Computed values

| Compound | Space group | System | Theory | Remark | Result | measured |
|---|---|---|---|---|---|---|
| lead tin selenide (PbSn₄Se₅) | No. 139 | (100) facet, 4.3 Å thick layer | DFT-LDA | doubtful: it includes the strain energy of another functional's geometry | γ_surf 0.31 J m⁻² | - |
| Zn₃Si₂GeN₆ | No. 157 | - | DFT-LDA | doubtful: so small a gap may close between the k-points | computed electronic band gap 0.06 eV | - |
| InGa3S6 | R3 | Zn substituting for In, 1 in 4 | DFT (PBE) | - | unit-cell edge length a 6.295 Å; c 17.05 Å; doped-site bond distance d_avg, averaged over the 6 nearest neighbours 2.574 Å; ΔV_atom/V_atom -1.136 % | - |
| Rh2GeSi | Pmn21 | (100) surface, 9.6 Å film | PET-OMat-S (machine-learned potential) | - | γ_surf 1.46 J m⁻² | - |
| GeSiO4 | P21 | - | mBJ | - | conduction-band effective mass 0.77 m_e | - |
| GeSe₂ (germanium(IV) selenide) | No. 43 | (100) facet, 9.8 Å thick layer | DFT (PBE) | - | average distance from each atom to its closest neighbor 2.372 Å; distance between the top and bottom atomic planes of the slab 8.565 Å; shortest interatomic distance 2.290 Å | - |
| PtSe₂ (platinum(IV) selenide) | - | Se-site P (P_Se) in a sheet, 1/24 substitution | DFT (PBEsol) | - | unit-cell edge length a 3.705 Å; thickness d from the bottommost to the topmost atom 2.640 Å; doped-site bond distance d_avg, averaged over the 3 nearest neighbours 2.329 Å; per-atom area change ΔA/A0 0.203 % | - |
| yttrium scandium nitride (YScN₂) | No. 129 | (100) facet, 10.1 Å thick layer | DFT (r2SCAN) | - | computed smallest direct gap 1.040 eV | - |
| GeSi₄C(112̄0) surface | No. 156 | 5.4 Å thick layer | DFT-LDA | doubtful: it includes the strain energy of another functional's geometry | γ_surf 0.99 J m⁻² | - |
| B1 table salt(110) surface | - | 21.8 Å thick layer | DFT (PBE) | - | electron affinity (EA) 1.82 eV | NaCl (rock salt, Fm-3m): electron affinity = 0.5 eV (single crystal, from lowering of Na work function at Na colloids in NaCl, photoconductivity versus photoemission threshold) |
| TaW | Cmmm | (100) surface, 6.4 Å film | PW91 | doubtful: it includes the strain energy of another functional's geometry | γ_surf 3.52 J m⁻² | - |
| WC-type tantalum monocarbide | No. 187 | C-site S (S_C), 1/18 substitution | MACE-MPA-0 (machine-learned potential) | - | substitution energy E_sub -0.99 eV | - |